First-principles data

Fe<sub>3</sub>Pd(010) surface (Cmmm), 4.2 Å film | WC | magnetic moment: 2.24 μ_B/atom
YSc2F9 (P-3m1) | PET-MAD-S 1.6+D3(BJ) (machine-learned potential) | V/N: 17.6 Å³ per atom
Y3TiO6 (P-62m) | LDA | DOS within ~0.4 eV of E<sub>F</sub>: 0.432 states/eV per atom | spin polarization near E<sub>F</sub>: 39.57 % | highest spin moment of any atom: 0.467 Bohr magnetons
Sn<sub>2</sub>SiGe<sub>3</sub>N<sub>8</sub> (Pm) | PBEsol | mean interatomic distance between tin and its 4 nearest neighbouring atoms: 2.009 angstrom | mean interatomic distance between silicon and its 4 nearest neighbouring atoms: 1.794 angstrom
ordered GeSe<sub>0.25</sub>S<sub>0.75</sub> (Pm) | LDA | CBM effective mass: 0.26 m_e
TaNb<sub>2</sub>HfC<sub>3</sub> (R3m), neutral point defect V<sub>Hf</sub>, 28-atom cell, from the pure elements | PBEsol (remark: doubtful: it includes the strain energy of another functional's geometry) | defect formation energy: 4.35 eV
LaY<sub>4</sub>N<sub>5</sub> (R-3m), point defect Se<sub>N</sub> (site 2 of 3), 1 in 15 | PBE | substitution energy E<sub>sub</sub>: 0.42 eV
Na2LiN3O6 (Imm2) | PBE+D3(BJ) | CBM effective mass: 4.46 m_e
Ga<sub>2</sub>AlPSb<sub>2</sub> (P3m1) | PBEsol+D3 | DOS within ~0.4 eV of E<sub>F</sub>: 0.058 states/eV per atom
MoAsF (R3m), 2D form, 2 layers | PBE+D3(BJ) | cleaving energy: 0.47 J/m2
rutile MoO2 (P42/mnm), (001) surface, 6.7 Å film | r²SCAN (remark: doubtful: it includes the strain energy of another functional's geometry) | specific surface energy: 1.59 J/m2
Ga2AlInO6 (Cm) | PBE (remark: doubtful: it includes the strain energy of another functional's geometry) | formation enthalpy: -1.97 eV/atom
Ga<sub>2</sub>AlAsSb<sub>2</sub> (P3m1), point defect Si<sub>Sb</sub> (next to 3 Al and 1 Ga), 1 in 8 | r²SCAN | calculated energy gap between occupied and unoccupied states: 0.000 eV
ZnGa2S4 (I-42m), (101) surface, 18.6 Å film | r²SCAN | ionisation energy: 6.55 eV
ordered Sb<sub>2</sub>Se<sub>1.5</sub>Te<sub>1.5</sub>(010) surface (C2/m), 8.3 Å film | LDA (remark: doubtful: it includes the strain energy of another functional's geometry) | specific surface energy: 0.45 J/m2
BiSbSeTe<sub>2</sub> (R3m), 2D form, 1 layer | HSE06 | calculated smallest direct gap: 1.336 eV
HfMoN<sub>2</sub> (P-6m2), point defect Na<sub>Hf</sub>, 1 in 9 | PET-MAD-S 1.6 (machine-learned potential) | substitution energy E<sub>sub</sub>: 1.36 eV
Ti9Se2 (Pbam), (010) surface, 7.7 Å film | LDA (remark: doubtful: it includes the strain energy of another functional's geometry) | specific surface energy: 1.67 J/m2
ordered NaBr<sub>0.25</sub>Cl<sub>0.75</sub> (Pm-3m), point defect Te<sub>Cl</sub>, 1 in 12 | PBE | total magnetic moment per cell: 1 Bohr magnetons | highest spin moment of any atom: 0.476 Bohr magnetons
GeBi<sub>2</sub>Te<sub>4</sub> (R-3m), point defect Sn<sub>Bi</sub>, 1 in 8 | PET-OMat-S (machine-learned potential) (remark: doubtful: it includes the strain energy of another functional's geometry) | substitution energy E<sub>sub</sub>: -0.11 eV
B2 HfRu (Pm-3m), (110) surface, 13.8 Å film | PBE | calculated bandgap: 0.00 eV
HfSnSe<sub>4</sub> (P-3m1), point defect I<sub>Se</sub> (next to 3 Hf), 1 in 16 | HSE06 (remark: doubtful) | total magnetic moment per cell: 0.499 Bohr magnetons | highest spin moment of any atom: 0.054 Bohr magnetons
GeBi<sub>2</sub>Se<sub>4</sub> (R3m), 2D form, 1 layer | r2SCAN+rVV10 | cleaving energy: 0.34 J/m2
TiNiCd (P-62m) | PBEsol | formation enthalpy: -0.11 eV/atom